Simulation summary

Crystal & Symmetry & System & Theory & Remark & Surface energy γ [J m⁻²] \\
\hline
(110) orthorhombic MgSc$_2$In surface & Pmmm & film 5.2 angstroms in thickness & PET-OMat-S (machine-learned potential) & - & 1.0 \\
PdSnSe2 & R-3m & (11-20) surface, 7.9 Å film & GGA-PBEsol & - & 0.6 \\
(001) monoclinic GeO$_2$ surface & C2/m & film 10.6 angstroms in thickness & r2SCAN+rVV10 & - & 0.9 \\
(100) tetragonal SrPtAuSn$_2$ surface & P4/nmm & film 9.4 angstroms in thickness & BLYP & doubtful: it includes the strain energy of another functional's geometry & 0.4 \\
(110) tetragonal RbAuC$_2$ surface & P4/mmm & film 12.6 angstroms in thickness & LDA & doubtful: it includes the strain energy of another functional's geometry & 0.3 \\
(100) orthorhombic MgNiIn surface & Pnma & film 17.0 angstroms in thickness & r2SCAN+rVV10 & - & 1.4 \\
Rh3In & I4/mmm & (100) surface, 5.9 Å film & rev-vdW-DF2 & doubtful: it includes the strain energy of another functional's geometry & 2.1 \\
(100) tetragonal V$_8$Au surface & I4/mmm & film 4.4 angstroms in thickness & MACE-MPA-0 (machine-learned potential) & - & 2.7 \\
(010) orthorhombic Ta$_2$NbP surface & Cmcm & film 14.4 angstroms in thickness & PET-OMAD-S (machine-learned potential) & - & 2.5 \\
(0001) hexagonal CrPt$_3$ surface & P6$_3$/mmc & film 4.5 angstroms in thickness & MACE-MPA-0 (machine-learned potential) & - & 1.6 \\
(10-10) hexagonal CaMgCu surface & P-62m & film 13.0 angstroms in thickness & r²SCAN & - & 0.8 \\
(010) orthorhombic Ba$_2$SrS$_3$ surface & Immm & film 9.3 angstroms in thickness & HSE & - & 0.3 \\
(110) cubic ZrPtZn$_2$ surface & F-43m & film 8.9 angstroms in thickness & r2SCAN+SOC & - & 1.5 \\
(001) orthorhombic Fe$_2$Ir surface & Cmcm & film 4.0 angstroms in thickness & r²SCAN & not the ground state; doubtful: it includes the strain energy of another functional's geometry & 1.4 \\
Ga2SSeTe & Cm & (010) surface, 9.7 Å film & r²SCAN & - & 0.3 \\
(110) tetragonal Ti$_5$Co$_3$Al$_2$ surface & P4/mmm & film 4.0 angstroms in thickness & r²SCAN & doubtful & 2.0 \\
(110) tetragonal Ni$_2$AgAl$_3$ surface & P4/mmm & film 8.1 angstroms in thickness & r²SCAN & - & 1.5 \\
(11-20) hexagonal MgYbGa$_4$ surface & P-6m2 & film 10.9 angstroms in thickness & SevenNet-0 (machine-learned potential) & - & 0.7 \\
(100) tetragonal Zr$_2$AuGe$_2$ surface & P4/mbm & film 3.4 angstroms in thickness & LDA & - & 1.7 \\
(100) orthorhombic CaAuGa surface & Imm2 & film 9.0 angstroms in thickness & GGA-PBEsol & - & 1.1 \\
U2Co2Al & P4/mbm & (100) surface, 10.5 Å film & LDA & doubtful: it includes the strain energy of another functional's geometry & 2.5 \\
Pd2NiSb6 & P-31m & (10-10) surface, 5.7 Å film & MACE-MPA-0 (machine-learned potential) & - & 0.6 \\
(110) tetragonal Y$_3$Pd$_2$Al surface & P4/mmm & film 9.8 angstroms in thickness & r²SCAN & - & 1.1 \\
(010) monoclinic CuIn$_2$Se$_3$Cl surface & Cm & film 6.1 angstroms in thickness & r²SCAN & - & 0.5 \\
(100) tetragonal NaAgIn$_2$Te$_4$ surface & I-42m & film 12.8 angstroms in thickness & PBEsol+D3(BJ) & doubtful: it includes the strain energy of another functional's geometry & 0.8 \\
(010) triclinic Mg$_2$Pb$_2$Se$_3$Te surface & P1 & film 10.4 angstroms in thickness & r²SCAN & doubtful: the cell's symmetry or starting geometry may have kept it from a lower structure & 0.4 \\
(001) orthorhombic ScGe$_3$ surface & Cmcm & film 9.5 angstroms in thickness & r²SCAN & - & 1.1 \\
(100) tetragonal CaIrCoSi$_2$ surface & I-4m2 & film 4.0 angstroms in thickness & optB88-vdW & doubtful: it includes the strain energy of another functional's geometry & 2.0 \\
AgSbSe3 & C2/m & (100) surface, 6.8 Å film & PET-OMat-S (machine-learned potential) & - & 0.1 \\
(101) tetragonal Sr$_3$Ti$_2$O$_6$ surface & I4/mmm & film 11.5 angstroms in thickness & r2SCAN+SOC & doubtful: it includes the strain energy of another functional's geometry & 1.0 \\
Cd2Hg3S3Se2 & Imm2 & (010) surface, 6.3 Å film & HSE & - & 0.3 \\
(010) orthorhombic CdZn$_4$Se$_4$Te surface & Imm2 & film 6.2 angstroms in thickness & GGA-PBEsol & - & 0.4 \\